Calculated properties

AlB2-type ScB2 (P6/mmm); HSE03; mean density of states in a window of roughly ±0.2 eV centred on E$_F$ 0.245 states/eV per atom; mean carrier speed at the Fermi energy 6.881 10⁵ m/s